DFT results

Q: What does LMBJ give for Cd3 Mg1 S2 Se2 (Cmm2)?
A: The electron effective mass is 0.24 electron masses.

Q: What does MS-PBEl give for KLa2F7 (Cmmm)?
A: The electron effective mass is 0.80 electron masses.